Calculated properties

Calculations on Si on Al's site next to Zn on Al's site in alpha-Al2O3 (space group R-3c) (charge +1, spin 1/2, about C1 symmetry, nucleus: Si with 6 O at 1.73 to 1.88 Å, part of the defect, 3.23 Å from the atom with the most spin) with DFT-HSE06 (remark: the isotropic part lacks core polarization) yield a ²⁹Si A-tensor principal component of least magnitude of 1.06 MHz, a ²⁹Si principal hyperfine coupling constant (intermediate in magnitude) of 1.52 MHz and a ²⁹Si HF tensor principal value Aii (largest in magnitude) of 1.66 MHz.
With DFT-HSE06, we obtain for Co on Si's site in zinc-blende SiGe (space group F-43m) (an ordered alloy, charge 0, spin 1/2, about C3v symmetry, nucleus: Si with 4 Ge at 2.40 to 2.41 Å, 3.89 Å from the atom with the most spin, mean of 6 alike) (remark: may be spin-contaminated; the isotropic part lacks core polarization) a ²⁹Si A-tensor principal component of least magnitude of 3.41 MHz, a ²⁹Si principal hyperfine coupling constant (intermediate in magnitude) of -5.83 MHz and a ²⁹Si HF tensor principal value Aii (largest in magnitude) of -7.10 MHz.
With DFT-HSE06, we obtain for Si on B's site next to Si on B's site in h-BN (space group P63/mmc) (at the measured lattice, charge +1, spin 1/2, about C1 symmetry, nucleus: Si with 4 N at 1.65 to 1.93 Å, part of the defect, 2.81 Å from the atom with the most spin) (remark: the isotropic part lacks core polarization) a ²⁹Si A-tensor principal component of least magnitude of 1.23 MHz, a ²⁹Si principal hyperfine coupling constant (intermediate in magnitude) of 3.09 MHz and a ²⁹Si HF tensor principal value Aii (largest in magnitude) of 3.84 MHz.
Calculations on Ga on Si's site next to Ge on Si's site in alpha-quartz SiO2 (space group P3221) (charge +1, spin 1, about C1 symmetry, nucleus: Si with 4 O at 1.58 to 1.70 Å, 3.57 Å from the atom with the most spin) with DFT-HSE06 (remark: the isotropic part lacks core polarization) yield a ²⁹Si A-tensor principal component of least magnitude of 14.7 MHz, a ²⁹Si principal hyperfine coupling constant (intermediate in magnitude) of 15.3 MHz and a ²⁹Si HF tensor principal value Aii (largest in magnitude) of 16.2 MHz.
With DFT-HSE06, we obtain for vanadium replacing silicon adjacent to germanium replacing silicon in 4H-silicon carbide (4H polytype, charge 0, spin 1/2, on the hexagonal site of Si and the quasi-cubic site of Si, about Cs symmetry, nucleus: Si with 4 C at 1.86 to 1.89 Å, 3.09 Å from the atom with the most spin, mean of 2 alike) (remark: the isotropic part lacks core polarization) a ²⁹Si A-tensor principal component of least magnitude of -21.9 MHz, a ²⁹Si principal hyperfine coupling constant (intermediate in magnitude) of -22.3 MHz and a ²⁹Si HF tensor principal value Aii (largest in magnitude) of -26.4 MHz.
Calculations on Si on Hf's site next to W on Hf's site in monoclinic HfO2 (space group P21/c) (charge +1, spin 1/2, about C1 symmetry, nucleus: Si with 4 O at 1.64 to 1.71 Å, part of the defect, 3.82 Å from the atom with the most spin) with DFT-HSE06 (remark: the isotropic part lacks core polarization) yield a ²⁹Si A-tensor principal component of least magnitude of -0.20 MHz, a ²⁹Si principal hyperfine coupling constant (intermediate in magnitude) of -0.21 MHz and a ²⁹Si HF tensor principal value Aii (largest in magnitude) of -1.08 MHz.
With DFT-HSE06, we obtain for an interstitial chromium atom adjacent to substitutional zinc (Crᵢ–Zn_Si) in c-silicon (charge +1, spin 3/2, about C3v symmetry, nucleus: Si with 4 Si at 2.36 to 2.40 Å and 1 Cr at 2.87 Å, 2.87 Å from the atom with the most spin, mean of 3 alike) (remark: may be spin-contaminated; the isotropic part lacks core polarization) a ²⁹Si A-tensor principal component of least magnitude of -0.45 MHz, a ²⁹Si principal hyperfine coupling constant (intermediate in magnitude) of 0.74 MHz and a ²⁹Si HF tensor principal value Aii (largest in magnitude) of -3.85 MHz.
With DFT-HSE06, we obtain for Si on N's site next to Ti on Si's site in beta-Si3N4 (space group P63/m) (charge 0, spin 1/2, on the N site with 3 Si at a mean 1.73 Å, about Cs symmetry, nucleus: Si with 4 N at 1.71 to 1.75 Å, 3.48 Å from the atom with the most spin, mean of 2 alike) (remark: the isotropic part lacks core polarization) a ²⁹Si A-tensor principal component of least magnitude of -11.6 MHz, a ²⁹Si principal hyperfine coupling constant (intermediate in magnitude) of -11.9 MHz and a ²⁹Si HF tensor principal value Aii (largest in magnitude) of -14.3 MHz.
With DFT-HSE06, we obtain for an interstitial hydrogen atom adjacent to lanthanum replacing hafnium (Hᵢ–La_Hf) in hafnon (hafnium silicate) (charge +2, spin 1, about C1 symmetry, nucleus: Si with 4 O at 1.60 to 1.65 Å, 1.65 Å from the atom with the most spin) (remark: the defect's images may have set the spin's place; the isotropic part lacks core polarization) a ²⁹Si A-tensor principal component of least magnitude of 11.4 MHz, a ²⁹Si principal hyperfine coupling constant (intermediate in magnitude) of 12.6 MHz and a ²⁹Si HF tensor principal value Aii (largest in magnitude) of 13.0 MHz.